Calculated properties

Within r2SCAN meta-GGA, the (11-20) CoCu2Ni surface in R-3m, rhombohedral (4.9 Å film) (remark: doubtful: it includes the strain energy of another functional's geometry) is found to have a surface energy of 2.20 J/m2.
the (110) CrGeMnV surface in F-43m, cubic (4.1 Å film) was studied in r2SCAN+rVV10 (remark: doubtful), where its density of states within about 0.2 eV of the Fermi level equals 0.497 states/eV per atom, its spin polarisation near the Fermi level equals -12.96 % and its largest spin moment on one atom equals 3.309 μB.